Simulation summary

PoS3Sr4 in Pm-3m | PBEsol | CBM effective mass 0.37 m₀
Sr2SnSbP in Cm | r2SCAN | CBM effective mass 0.39 m₀
CdMgO8Si2Zn2 in Pm | PBEsol | CBM effective mass 0.31 m₀
AlB7Sb8 in Imm2 | HSE06 | CBM effective mass 0.23 m₀
ScGa2F9 in P-3m1 | PBEsol | CBM effective mass 0.58 m₀
Ag6AsPSe8 in Pm | TASK | CBM effective mass 0.27 m₀
GaIn4P5 in I-4m2 | r2SCAN+D3(BJ) | CBM effective mass 0.09 m₀
In2Pd4Sb2Ti3Zr in C2 | PBEsol (remark: doubtful) | CBM effective mass 1.04 m₀
Al4SeSi4Te3 in Pm | mTASK (remark: doubtful) | CBM effective mass 0.62 m₀
Bi5S4SbTe5 in Cm, 2D slab, 1-layer slab | rVV10 | CBM effective mass 0.11 m₀
Na5PO4Te in P4/nmm | PBEsol | CBM effective mass 0.36 m₀
NiPbTh in F-43m | r2SCAN+rVV10 | CBM effective mass 0.29 m₀
GeI2 in R-3m, 2D slab, number of layers: 3 | rVV10 | CBM effective mass 0.22 m₀
Mo2S6Sr in C2/m | PBEsol | CBM effective mass 0.33 m₀
Ge5S2Se2Te in Cm | HISS+SOC | CBM effective mass 0.15 m₀
SrTe3 in P-421m | HISS | CBM effective mass 0.22 m₀
Ba2GeO2S2 in P21/m | N12 | CBM effective mass 0.73 m₀
HfRe2S3Se2Te in Cm | vdW-DF2 | CBM effective mass 1.35 m₀
SrAlGaS4 in I222 | MS1 (remark: doubtful) | CBM effective mass 0.58 m₀
Br2CsF2Rb in I4mm | HSE06 | CBM effective mass 1.23 m₀
GaInK2S4 in Pc | r2SCAN | CBM effective mass 0.38 m₀
In6AlGa3P10 in Pm | r2SCAN | CBM effective mass 0.12 m₀
TiCl2 in R3m | HSE06+D3(BJ) | CBM effective mass 1.08 m₀
Ge2STe in Pmc21 | rVV10 (remark: doubtful) | CBM effective mass 0.22 m₀
HgNaPS4 in I-4 | PBEsol | CBM effective mass 0.43 m₀
As2Ga2InSb in I-4m2 | HSE06 | CBM effective mass 0.03 m₀
CCrNa3O7Si in P21/m | PBEsol | CBM effective mass 1.06 m₀
Cs2CaI4 in I4/mmm | r2SCAN | CBM effective mass 0.61 m₀
OSY in Cmce | HISS+SOC | CBM effective mass 0.53 m₀
S4TiZr in P2/m, 2D slab, 1-layer slab | r2SCAN (remark: doubtful) | CBM effective mass 0.49 m₀
BCuSSe in I212121 | HSE03+SOC | CBM effective mass 0.40 m₀
AgCuIn2TeS3 in Cm | r2SCAN (remark: doubtful: the gap is so narrow that the bands may be inverted) | CBM effective mass 0.07 m₀